Calculated properties

HfTiMoAg (P4mm) by PET-OMat-S (machine-learned potential) → bulk modulus 122 GPa
BaCu$_4$As$_2$ (Cmmm), external pressure of 20 GPa by OFR2 → density of states within about 0.2 eV of the Fermi level 0.340 states/eV per atom
ordered TaW$_{0.5}$Mo$_{0.5}$P$_2$ (Pmm2) by LDA → density of states within about 0.2 eV of the Fermi level 0.387 states/eV per atom
BeGa$_2$SiN$_4$ (I$\bar{4}$2m) by GGA-PBEsol → elastic Debye temperature 792.7 K
NaBiF4 (I41/amd) by HSE → elastic constant C33 140.3 GPa, elastic constant C44 24.24 GPa, Poisson's ratio (Hill average) 0.327, longitudinal speed of sound in a polycrystal 4.026 km/s, transverse speed of sound in a polycrystal 2.041 km/s, elastic Debye temperature 279.6 K
SrPtAl (P$\bar{6}$2m) by PET-OMAD-S (machine-learned potential) → energy of formation -0.7 eV/atom
BiSbV$_2$O$_8$ (P2) by HSE → calculated smallest direct gap 3.608 eV
CdRh$_2$Al (Fm$\bar{3}$m) by HSE → lowest optical phonon at the zone centre (negative if imaginary) 184.3 cm⁻¹